Simulation summary

SiO2/Si(001) interface, Si dangling bond (backed by three Si, a model of the Pb1 centre) near the interface, 0.6 Å into the Si from interface 2, total charge 0, reaction: Si-H + H2S → Si-SH + H2; RPBE + transition-state theory with a kT/h prefactor (remark: one path at one site in one model; the reactants have a lower arrangement; not checked against measurements); log10 of the zero-point-corrected forward rate per second (at 125 °C): -1.2; log10 of the zero-point-corrected forward rate per second (at 400 °C): 4.8
a Ge dangling bond (backed by two Si and one Ge) near the interface of SiO2 on relaxed Si0.75Ge0.25(001), 1.4 Å into the Si0.75Ge0.25 from interface 1, total charge 0, reaction: Ge• + H2O → Ge-OH + H; RPBE + transition-state theory with a kT/h prefactor (remark: one path at one site in one model; the released atom ends up bonded, not free; more than one step, with one saddle converged; not checked against measurements); log10 of the zero-point-corrected forward rate per second (at 125 °C): -2.1; log10 of the zero-point-corrected forward rate per second (at 400 °C): 4.3